{"compound": "Sb2O3", "space_group": "Fd-3m", "method": "DD-r2SCANH with spin-orbit coupling", "excess of the least direct gap over the band gap by DD-r2SCANH [eV]": 0.23}
{"compound": "Li4Ca3Ge2N6", "space_group": "C2/m", "method": "DD-r2SCANH with spin-orbit coupling", "excess of the least direct gap over the band gap by DD-r2SCANH [eV]": 0.00}
{"compound": "Si3B2N6", "space_group": "I-43m", "method": "DD-r2SCANH", "excess of the least direct gap over the band gap by DD-r2SCANH [eV]": 0.02}
{"compound": "monoclinic AsSe2", "space_group": "C2/m", "method": "DD-r2SCANH with spin-orbit coupling", "excess of the least direct gap over the band gap by DD-r2SCANH [eV]": 0.13}
{"compound": "cubic HfRuTe", "space_group": "F-43m", "method": "DD-r2SCANH with spin-orbit coupling", "excess of the least direct gap over the band gap by DD-r2SCANH [eV]": 0.00}
{"compound": "orthorhombic RaAg2GeS4", "space_group": "I222", "method": "DD-r2SCANH with spin-orbit coupling", "excess of the least direct gap over the band gap by DD-r2SCANH [eV]": 0.17}
{"compound": "monoclinic B3ON2F", "space_group": "P21", "method": "DD-r2SCANH", "excess of the least direct gap over the band gap by DD-r2SCANH [eV]": 0.11}
{"compound": "trigonal Ba2ZrNbO6", "space_group": "P-3", "method": "DD-r2SCANH with spin-orbit coupling", "excess of the least direct gap over the band gap by DD-r2SCANH [eV]": 0.39}
{"compound": "tetragonal K3TlNbO3F3", "space_group": "P4mm", "method": "DD-r2SCANH with spin-orbit coupling", "excess of the least direct gap over the band gap by DD-r2SCANH [eV]": 0.87}
{"compound": "Tl4TiS4", "space_group": "P21/c", "method": "DD-r2SCANH with spin-orbit coupling", "excess of the least direct gap over the band gap by DD-r2SCANH [eV]": 0.03}
{"compound": "sulvanite Cu3VS4", "method": "DD-r2SCANH with spin-orbit coupling", "excess of the least direct gap over the band gap by DD-r2SCANH [eV]": 0.37}
{"compound": "hexagonal Al3TaN4", "space_group": "P63/mmc", "method": "DD-r2SCANH with spin-orbit coupling", "excess of the least direct gap over the band gap by DD-r2SCANH [eV]": 0.07}
{"compound": "Cs2Pd3Te4", "space_group": "Fmmm", "method": "DD-r2SCANH with spin-orbit coupling", "excess of the least direct gap over the band gap by DD-r2SCANH [eV]": 0.19}
{"compound": "rhombohedral K3Cu3P2", "space_group": "R-3m", "method": "DD-r2SCANH with spin-orbit coupling", "excess of the least direct gap over the band gap by DD-r2SCANH [eV]": 0.08}
{"compound": "wurtzite-derived zinc antimony nitride", "method": "DD-r2SCANH with spin-orbit coupling", "excess of the least direct gap over the band gap by DD-r2SCANH [eV]": 0.00}
{"compound": "tetragonal AgCu2TaS4", "space_group": "P-42m", "method": "DD-r2SCANH with spin-orbit coupling", "excess of the least direct gap over the band gap by DD-r2SCANH [eV]": 0.57}
{"compound": "sodalite-type tetracalcium trialuminate", "method": "DD-r2SCANH", "excess of the least direct gap over the band gap by DD-r2SCANH [eV]": 0.01}
{"compound": "monoclinic KMgTeCl", "space_group": "P21/c", "method": "DD-r2SCANH with spin-orbit coupling", "excess of the least direct gap over the band gap by DD-r2SCANH [eV]": 0.03}
{"compound": "tetragonal Ba2ZrSe2S2", "space_group": "I4/mmm", "method": "DD-r2SCANH with spin-orbit coupling", "excess of the least direct gap over the band gap by DD-r2SCANH [eV]": 0.00}
{"compound": "rhombohedral Cu3MoAsSe3", "space_group": "R3m", "method": "DD-r2SCANH with spin-orbit coupling", "excess of the least direct gap over the band gap by DD-r2SCANH [eV]": 0.46}
{"compound": "SrMgTe2", "space_group": "I4/mcm", "method": "DD-r2SCANH with spin-orbit coupling", "excess of the least direct gap over the band gap by DD-r2SCANH [eV]": 0.00}
{"compound": "trigonal YSiTe3", "space_group": "P-31m", "method": "DD-r2SCANH with spin-orbit coupling", "excess of the least direct gap over the band gap by DD-r2SCANH [eV]": 0.46}
{"compound": "monoclinic Ba2ZrTiS6", "space_group": "Pc", "method": "DD-r2SCANH with spin-orbit coupling", "excess of the least direct gap over the band gap by DD-r2SCANH [eV]": 0.02}
{"compound": "Ba3SiO5", "space_group": "I4/mcm", "method": "DD-r2SCANH with spin-orbit coupling", "excess of the least direct gap over the band gap by DD-r2SCANH [eV]": 0.03}
{"compound": "triclinic As9S7", "space_group": "P1", "method": "DD-r2SCANH with spin-orbit coupling", "excess of the least direct gap over the band gap by DD-r2SCANH [eV]": 0.24}
{"compound": "tetragonal LiLuO2", "space_group": "I41/amd", "method": "DD-r2SCANH with spin-orbit coupling", "excess of the least direct gap over the band gap by DD-r2SCANH [eV]": 0.00}
{"compound": "triclinic V2W2O11", "space_group": "P-1", "method": "DD-r2SCANH with spin-orbit coupling", "excess of the least direct gap over the band gap by DD-r2SCANH [eV]": 0.00}
{"compound": "hexagonal neodymium(III) hydroxide", "method": "DD-r2SCANH", "remark": "4f levels left out", "excess of the least direct gap over the band gap by DD-r2SCANH [eV]": 0.00}
{"compound": "orthorhombic Zn5S3F4", "space_group": "P21212", "method": "DD-r2SCANH with spin-orbit coupling", "excess of the least direct gap over the band gap by DD-r2SCANH [eV]": 0.00}
{"compound": "monoclinic Ba2SiSe2S2", "space_group": "P21/m", "method": "DD-r2SCANH with spin-orbit coupling", "excess of the least direct gap over the band gap by DD-r2SCANH [eV]": 0.14}
{"compound": "BaAl2O4", "space_group": "P6322", "method": "DD-r2SCANH with spin-orbit coupling", "excess of the least direct gap over the band gap by DD-r2SCANH [eV]": 0.15}
{"compound": "monoclinic Tl2CuVSe4", "space_group": "C2", "method": "DD-r2SCANH with spin-orbit coupling", "excess of the least direct gap over the band gap by DD-r2SCANH [eV]": 0.40}